Computed values

Within DFT (r2SCAN), Y<sub>3</sub>CSb (space group Cmcm) is found to have an Y 4d projected DOS at the Fermi level (states/eV per Y atom) of 0.89, a C 2p projected DOS at the Fermi level (states/eV per C atom) of 0.13, a Sb 5s projected DOS at the Fermi level (states/eV per Sb atom) of 0.006 and a Sb 5p projected DOS at the Fermi level (states/eV per Sb atom) of 0.18.

Within DFT (r2SCAN), SnP2O6 (space group Cc) is found to have an electric field gradient V<sub>zz</sub> at Sn of -17.4 ×10²¹ V/m² and a η<sub>Q</sub>(Sn) of 0.25.

InGaS3 (space group Cmc21) was studied in r2SCAN+rVV10, where its In 5s orbital occupancy per atom equals 0.9, its occupied In 5s band centre relative to the VBM equals -5.80 eV, its In 5p orbital occupancy per atom equals 1.5, its Ga 4s orbital occupancy per atom equals 1.0, its occupied Ga 4s band centre relative to the VBM equals -7.07 eV and its Ga 4p orbital occupancy per atom equals 1.7.

CaLa<sub>2</sub>ZrO<sub>6</sub> (space group R-3) was studied in DFT (r2SCAN), where its ratio of bulk modulus to shear modulus equals 1.80, its longitudinal sound velocity equals 5.65 km s⁻¹, its shear wave velocity equals 3.19 km s⁻¹, its average acoustic velocity equals 3.55 km s⁻¹, its Debye temperature (Θ<sub>D</sub>) equals 429 K and its minimum lattice thermal conductivity equals 1.1 W/m-K.

Ag2AuAsTe4 (space group P2/m) was studied in hybrid DFT (HSE06), where its calculated electronic band gap E<sub>g</sub> with SOC included equals 0.00 eV.

Within r2SCAN+U, SrZnNpO<sub>5</sub> (space group C2/c) is found to have a mean Sr Bader volume of 18.1 Å³, a mean Zn Bader volume of 11.4 Å³, a mean Np Bader volume of 14.0 Å³ and a mean O Bader volume of 15.7 Å³.

Within DFT (r2SCAN), Y<sub>3</sub>Pd<sub>2</sub>Ga<sub>3</sub>Ge (space group P-62m) is found to have an Y 4d projected DOS at the Fermi level (states/eV per Y atom) of 0.38, a Pd 4d projected DOS at the Fermi level (states/eV per Pd atom) of 0.094, a Ga 4s projected DOS at the Fermi level (states/eV per Ga atom) of 0.046, a Ga 4p projected DOS at the Fermi level (states/eV per Ga atom) of 0.28, a Ge 4s projected DOS at the Fermi level (states/eV per Ge atom) of 0.050 and a Ge 4p projected DOS at the Fermi level (states/eV per Ge atom) of 0.053.

FePtSnO<sub>6</sub> (space group P4<sub>2</sub>nm) was studied in r2SCAN+U, where its size of the spin moment per iron atom with spin-orbit interaction included equals 3.99 μB and its size of the spin moment per platinum atom with spin-orbit interaction included equals 0.21 μB.